DFT results

When PaCs3F8 (C2/c) is calculated with r2SCAN meta-GGA, the volume is 22.4 Å³ per atom. When CH8BN (Pnma) is calculated with r2SCAN+rVV10, the electrons per atom (filled shells, N 2p) is 4.0 and the band centre from the valence band top (filled shells, N 2p) is -5.53 eV. We ran r2SCAN+rVV10 shifted to the HSE06 gap on ZnTl2GeTe4 (I-42m) and found that its refractive index at 589 nm (across c) is 3.94 and its refractive index at 589 nm (along c) is 4.96. When Zn3Sb2(NH3)12S8·2NH3 (P-1) is calculated with r2SCAN+rVV10, the bulk over shear modulus is 2.55, the longitudinal sound speed is 3.30 km/s, the transverse sound speed is 1.68 km/s, the mean sound speed is 1.88 km/s, the Debye temperature is 253 K and the minimum lattice thermal conductivity is 0.75 W/(m K). We ran r2SCAN meta-GGA on IrRhPuGe2 (I-4m2) and found that its electrons per atom (filled shells, Ir 5d) is 8.0, its band centre from the Fermi level (filled shells, Ir 5d) is -3.34 eV, its electrons per atom (filled shells, Ge 4s) is 1.2, its band centre from the Fermi level (filled shells, Ge 4s) is -9.73 eV, its electrons per atom (filled shells, Ge 4p) is 2.7 and its band centre from the Fermi level (filled shells, Ge 4p) is -4.08 eV. When Sn2InAuBa (I4mm) is calculated with r2SCAN meta-GGA, the resistivity times mean free path along worst axis is 32.4 ×10⁻¹⁶ Ω m². We ran r2SCAN+U on NiIrO4 (I41md) and found that its width of hyperbolic range is 0.00 eV and its mean interband ε2 from 800 to 2500 nm is 27. When Sn2CuBaSe4 (Cmcm) is calculated with r2SCAN+rVV10, the nearest neighbours (Cu–Se) is 2.41 Å, the nearest neighbours (Sn–Se) is 2.83 Å and the nearest neighbours (Ba–Se) is 3.27 Å. When K6MnTe4 (P63mc) is calculated with r2SCAN+rVV10, the energy above hull is 0.0 meV/atom, the cohesive energy is 2.89 eV/atom, the density is 3.11 g/cm³ and the formation energy with spin-orbit coupling is -1.153 eV/atom. When Y2S3O12 (R-3c) is calculated with GW (G0W0 from r2SCAN), the computed band gap is 9.43 eV. We ran r2SCAN+U+rVV10 on CoSb2S2O4F12 (P-1) and found that its quadrupole coupling size (Sb) is 99.3 MHz, its highest NQR line (Sb) is 29.0 MHz, its field gradient Vzz (S) is -18.0 ×10²¹ V/m², its field gradient's asymmetry (S) is 0.52, its quadrupole coupling size (S) is 30.2 MHz and its highest NQR line (S) is 15.7 MHz. When Nb3PN (Cmcm) is calculated with r2SCAN meta-GGA, the interband ε2 (0.5 eV) is 132, the interband ε2 (0.75 eV) is 89, the interband ε2 (1 eV) is 56, the interband ε2 (1.25 eV) is 38, the interband ε2 (1.5 eV) is 27 and the interband ε2 (2 eV) is 18. We ran r2SCAN meta-GGA on Zn2Co2Mn (R-3m) and found that its net moment is 1.22 μB per atom. We ran r2SCAN meta-GGA on Co4LaGe2 (P4_2/mnm) and found that its volume is 15.4 Å³ per atom. We ran r2SCAN meta-GGA on PbZn5Pr2 (Cmcm) and found that its electrons per atom (filled shells, Pr 5d) is 2.7, its band centre from the Fermi level (filled shells, Pr 5d) is -1.92 eV, its electrons per atom (filled shells, Zn 3d) is 10, its band centre from the Fermi level (filled shells, Zn 3d) is -7.34 eV, its electrons per atom (filled shells, Pb 6s) is 1.6 and its band centre from the Fermi level (filled shells, Pb 6s) is -8.96 eV. We ran r2SCAN meta-GGA on low-temperature Ru2Ge3 and found that its electron mass (along c) is 0.89 m_e, its electron mass (along a) is 2.8 m_e and its electron mass (along b) is 9.4 m_e. When CdCuK2F6 (P4/mmm) is calculated with r2SCAN meta-GGA, the nearest neighbours (Cu–F) is 1.93 Å, the nearest neighbours (Cd–F) is 2.18 Å and the nearest neighbours (K–F) is 2.91 Å. When CsPbInCl6 (P312) is calculated with r2SCAN+rVV10, the computed band gap is 3.85 eV. We ran r2SCAN meta-GGA on CsAu2F7 (C2/c) and found that its mean electron mass is 3.60 electron masses. When Sn3Pt4LaSr2 (P-4m2) is calculated with r2SCAN meta-GGA, the states at the Fermi level per eV per atom of its element (Sr 4d) is 0.39, the states at the Fermi level per eV per atom of its element (La 5d) is 0.64, the states at the Fermi level per eV per atom of its element (La 4f) is 0.057, the states at the Fermi level per eV per atom of its element (Pt 5d) is 0.21, the states at the Fermi level per eV per atom of its element (Sn 5s) is 0.042 and the states at the Fermi level per eV per atom of its element (Sn 5p) is 0.45. We ran r2SCAN meta-GGA on Al4Pt3IrCa2 (P-4m2) and found that its states at the Fermi level is 0.35 per eV per atom. We ran r2SCAN meta-GGA on Sc6InS3 (P21/m) and found that its elastic constant (C11) is 122 GPa, its elastic constant (C12) is 39.1 GPa, its elastic constant (C13) is 74.4 GPa, its elastic constant (C22) is 138 GPa, its elastic constant (C23) is 49.0 GPa and its elastic constant (C33) is 103 GPa. When Ni2Si (P4/nmm) is calculated with r2SCAN meta-GGA, the bulk modulus is 203 GPa. Experimentally, Ni2Si (orthorhombic Pbnm, Pnma) has a bulk modulus of 147 GPa (x-ray diffraction). We ran r2SCAN meta-GGA on Sc2ZrZn (P4/mmm) and found that its field gradient Vzz (Sc) is -0.60 ×10²¹ V/m², its field gradient's asymmetry (Sc) is 0.00, its quadrupole coupling size (Sc) is 3.21 MHz, its highest NQR line (Sc) is 0.688 MHz, its field gradient Vzz (Zr) is -0.05 ×10²¹ V/m² and its field gradient's asymmetry (Zr) is 0.00.